First-principles data

Task: estimate the optB86b-vdW result for a (110) slab of InNiPdY (space group No. 216) (9.3 Å thick film) (remark: doubtful: it includes the strain energy of another functional's geometry).
Answer: E_surf 1.27 J/m^2

Q: What does HSE12s give for a (001) slab of Ru₆V₅Mg (space group No. 71) (12.6 Å thick film) (remark: doubtful: it includes the strain energy of another functional's geometry)?
A: The E_surf is 2.97 J/m^2.

Q: What does PBEsol give for a (101) slab of FeNi (space group No. 141) (12.5 Å thick film)?
A: The workfunction is 4.59 eV.

Q: What does PBEsol give for PtTi₂ZrSi₄ (space group No. 6)?
A: The cell parameter a is 4.943 Å, the b is 3.710 Å and the length of lattice vector c is 6.698 Å.

Q: What does PBEsol give for Zr substituting for V in Nb2VRh (space group P42/mmc) (1 in 8)?
A: The DOS near E_F (about ±0.4 eV) is 0.974 states/eV per atom.

Q: What does r2SCAN+D3(BJ)-ATM give for a (001) slab of Sn₂Au₂Sr₃ (space group No. 12) (15.1 Å thick film)?
A: The workfunction is 3.34 eV.

Q: What does r²SCAN give for Ni₃GeSi₂ (space group No. 11)?
A: The minimum interatomic distance is 2.329 Å.

Q: What does HSE06 give for the (010) surface of B3NPAs (space group Cm) (8.9 Å film) (remark: doubtful: it includes the strain energy of another functional's geometry)?
A: The E_surf is -0.31 J/m^2.